First-principles data

Formula	Case	Functional	Remark	Result
Si2H6* on NbSi2(10-12) (Si-terminated) with 5.2 I per nm² pre-adsorbed	1.53 nm² cell	rev-vdW-DF2	the surface itself rearranges; an adsorbed state may be short-lived	net Bader charge on the adsorbate -0.04 e; work function change on adsorption -0.04 eV; highest harmonic wavenumber of the adsorbate 2158 cm-1
octafluorocyclobutane adsorbed on amorphous SiO2 with 4.1 Si-CH3 per nm²	coverage 0.69 per nm², intact	r2SCAN+rVV10	one small patch, and a learned potential made the glass	net Bader charge on the adsorbate -0.03 e; vacuum level shift on adsorption 0.05 eV
cyclo-C(O)CCCHCHCHCHCH adsorbed on Cu(111)	-	rev-vdW-DF2	-	net Bader charge on the adsorbate -0.97 e; work function change on adsorption (one adsorbate per 0.9 nm²) -0.12 eV; highest harmonic wavenumber of the adsorbate 3054 cm-1
adsorbed BF3 on bare amorphous InGaZnO4	coverage 0.86 per nm², intact	r2SCAN+rVV10	one small patch, and a learned potential made the glass	net Bader charge on the adsorbate -0.04 e; vacuum level shift on adsorption 0.57 eV
tmm adsorbed on Si-terminated tetragonal WSi2(112)	tmm: trimethylenemethane	rev-vdW-DF2	-	net Bader charge on the adsorbate -1.13 e; work function change on adsorption (one adsorbate per 1.24 nm²) -0.38 eV; highest harmonic wavenumber of the adsorbate 3136 cm-1
Al(CH3)3I adsorbed on the Mo(321) surface	-	rev-vdW-DF2	some starts fell apart, so it may be short-lived	net Bader charge on the adsorbate -0.57 e; work function change on adsorption (one adsorbate per 1.11 nm²) -0.24 eV; highest harmonic wavenumber of the adsorbate 3013 cm-1
TaF5 adsorbed on fluorinated monoclinic HfO2(-111), with 18.3 F per nm²	coverage 0.76 per nm², intact	r2SCAN+rVV10	the surface is metastable, as it has a lower form; a bond of the surface opens	net Bader charge on the adsorbate -0.01 e; vacuum level shift on adsorption -0.62 eV
CH3CH(O)CH2NCH* on the Ni-terminated δ-Ni2Si(100) surface (axes b < a < c)	-	rev-vdW-DF2	-	net Bader charge on the adsorbate -1.11 e; work function change on adsorption (one adsorbate per 1.05 nm²) -0.75 eV; highest harmonic wavenumber of the adsorbate 3020 cm-1
CCCCC adsorbed on the Al-terminated Al3Ta(110) surface	-	rev-vdW-DF2	-	net Bader charge on the adsorbate -4.40 e; work function change on adsorption (one adsorbate per 1.4 nm²) 0.32 eV; highest harmonic wavenumber of the adsorbate 1679 cm-1
CoCp2 adsorbed on bare RuAl(110)	coverage 1.00 per nm², intact	r2SCAN+rVV10	partly dissociated, with a bond stretched by over 18%; at best metastable, as a reacted form is lower in r2SCAN+rVV10	net Bader charge on the adsorbate -1.13 e; work function change on adsorption -1.22 eV; magnitude of the adsorbate's Hirshfeld spin moment 0.01 μB
pyridine adsorbed on Si0.5Ge0.5(100), with OH on each dimer's Si and H on its Ge, on alternate sides of the row	coverage 0.82 per nm², intact	r2SCAN+rVV10	one random arrangement of the alloy	net Bader charge on the adsorbate 0.08 e; vacuum level shift on adsorption -0.42 eV
adsorbed cyclo[C(CH(CH3)2)CH2CH2CH(CH3)CHCH] on the Ru(10-15) surface	-	rev-vdW-DF2	-	net Bader charge on the adsorbate -0.27 e; work function change on adsorption (one adsorbate per 1.69 nm²) -0.64 eV; highest harmonic wavenumber of the adsorbate 3025 cm-1